Computed values

gas-phase dissociative ionization e⁻ + Rh(iPr-amd)(CO)2 → Rh(iPr-amd)(CO)⁺ + CO + 2 e⁻, iPr-amd: N,N'-diisopropylacetamidinato
functional: ωB97M-V//ωB97X-D3(BJ)
remark: not checked against measurements
thermochemical threshold at 0 K: 8.74 eV